Computed values

Q: What does r²SCAN give for Ti3Ni4Ga (space group #123)?
A: The nearest neighbours (Ti–Ni) is 2.54 Å and the nearest neighbours (Ni–Ga) is 2.59 Å.

Task: estimate the r²SCAN result for CsRb3Os2O8 (space group #164).
Answer: mean Bader basin volume (Cs) 34.7 Å³, mean Bader basin volume (Rb) 28.5 Å³, mean Bader basin volume (Os) 14.7 Å³ and mean Bader basin volume (O) 19.5 Å³